Computed values

Crystal, Space group, System, Method, Remark, Result
zinc-blende indium(III) phosphide, F-43m, "O_P–O_P complex, charge +1, spin 1/2, about Cs symmetry, nucleus: P with 4 In at 2.55 to 2.58 Å, 6.14 Å from the atom with the most spin", HSE, this charge is never the stable one; the isotropic part lacks core polarization, eigenvalue of A(³¹P) closest to zero 2.02 MHz; ³¹P principal hyperfine coupling constant (intermediate in magnitude) 2.20 MHz; largest-magnitude principal value of the ³¹P hyperfine tensor 11.9 MHz
amorphous form of Ga₂O₃, -, "Ga atom (bonded to 5 O; 3.65 Å from the defect) at an O vacancy holding one H (charge +1; as H on metal; the missing O was bonded to 3 Ga; nearest metals Ga at 1.7 Å, Ga at 1.9 Å, Ga at 2.8 Å, Ga at 2.9 Å and Ga at 3.2 Å)", r²SCAN, such values missed their lab check; a learned potential made the glass, ⁷¹Ga quadrupole coupling C_Q (eQV_zz/h) -13.8 MHz; electric field gradient asymmetry parameter 0.61
a-InGaZnO₄ (cooling rate 3 K/ps), -, "Ga atom (bonded to 4 O at 1.80 to 1.89 Å), pristine structure from quench run 6", r²SCAN with semicore states, such values missed their lab check; a learned potential made the glass, ⁷¹Ga quadrupole coupling C_Q (eQV_zz/h) 24.0 MHz
Ir(C2H4)2(acac) adsorbed on Ir(111) precovered with 15.5 Zn per nm², -, "1.61 nm² cell, acac: acetylacetonate", r²SCAN+rVV10//rev-vdW-DF2, the same calculation in rev-vdW-DF2 missed its lab check on clean surfaces; it may split as it lands; it binds differently on the clean surface, change in adsorption energy relative to the clean surface (positive = weaker binding) 2.02 eV
single Co adatom on Zn-substituted Ta(110) (Zn in 1/4 of the top layer), -, -, transition-state theory on PBEsol with r²SCAN+rVV10's prefactor, not checked against measurements; functionals disagree on its spin; the added element's arrangement is assumed, adatom hop rate per path along the easy diffusion direction at 25 °C 0.00046 s⁻¹; adatom hop rate per path along the easy diffusion direction at 100 °C 0.79 s⁻¹; adatom hop rate per path along the easy diffusion direction at 250 °C 3800 s⁻¹; adatom hop rate per path along the easy diffusion direction at 400 °C 420000 s⁻¹
monoclinic hafnia, P2₁/c, "Ti_Hf–Nᵢ complex, spin magnetic moments of 0 and 1 μB in charge states +1 and 0, respectively, metastable in charge state +1", HISS + one-dimensional multiphonon theory with HSE06 coupling, "a lower electronic state was found; one charge is never the lowest (negative U); the host also self-traps holes; depends on where the coupling is taken; such values missed their lab check badly, and real capture can be far faster", "direct multiphonon hole capture cross-section at room temperature, charge state 0 8.6e-16 cm²"
CuCl(s), F-43m, etch reaction CuCl(s) + Htfac(g) → Cu(tfac)(g) + HCl(g) (tfac = trifluoroacetylacetonate), rev-vdW-DF2//r²SCAN+rVV10, only r2SCAN+rVV10 has a lab check's verdict, overall energy of reaction per atom etched 2.32 eV
wurtzite GaN with Sr on 25% of the cation sites and Si on 25% of the cation sites, -, "stress-free, one quasi-random Ga24Sr12Si12N48 cell, single domain", LDA, the same calculation in r2SCAN+rVV10 missed its lab check; functionals disagree widely, "d33 3.9 pm/V; d33,f of a substrate-clamped film along the c axis 2.52 pm/V"